We ran LDA (VWN) on Rh4Ti2SiGe (Cmmm, #65) (remark: doubtful: it includes the strain energy of another functional's geometry) and found that its mixing energy relative to TiRh2Si and TiRh2Ge in the I4/mmm structure is 1.356 meV atom⁻¹.
When B1 caesium fluoride (+1.5% biaxial strain parallel to (001)) is calculated with r²SCAN, the orientationally averaged effective hole mass (harmonic average) is 1.936 m_0, the strain energy per atom is 1.546 meV atom⁻¹ and the mean biaxial stress (tension positive) is 0.786 GPa.
We ran HSE on NiRuMo2 (Pmmm, #47) and found that its mean atomic volume is 14 Å³/atom.
When strontium dichloride (Pnma, #62) is calculated with r²SCAN, the highest Gamma-point phonon wavenumber of the calculated cell is 215.8 1/cm.
When V2GaAlO8 (Cm, #8) is calculated with GGA-PBEsol, the transverse acoustic velocity v_T in polycrystalline form is 4.163 km/s and the Debye characteristic temperature from elastic data is 623.8 K.
When GaInAsP (P-4m2, #115) (+0.75% [001] uniaxial strain) is calculated with HSE, the a is 4.074 Å, the unit-cell parameter c is 11.72 Å, the mass per unit volume is 4.960 g/cc, the average nearest-neighbor distance is 2.481 Å, the shortest P–neighbor distance in the first coordination shell is 2.418 Å and the largest P–ligand distance in the first coordination shell is 2.549 Å.
We ran GGA-PBEsol on NbTi2C2N (Amm2) and found that its Debye characteristic temperature from elastic data is 588.8 K.
When ThHfCl8 (I-4m2, #119) (+1.5% biaxial strain in (110), no Poisson relaxation) is calculated with HSE, the calculated energy gap is 4.6 eV.